Calculated properties

We ran r2SCAN+rVV10 on Sc-doped monoclinic ZrO2 (P21/c) with Sc on 6.25% of cation sites and charge-compensating vacancies on 1.56% of O sites (epitaxially strained to the (001) plane of the polar phase at 0% biaxial strain, in its own lowest-energy orientation, single Zr30Sc2O63 SQS) and found that its effective coordination number (ECN) of Sc is 6.2, its mean bond length around Sc is 2.128 Å, its effective coordination number (ECN) of Zr is 6.6, its mean bond length around Zr is 2.137 Å, its effective coordination number (ECN) of O is 3.4 and its mean bond length around O is 2.137 Å.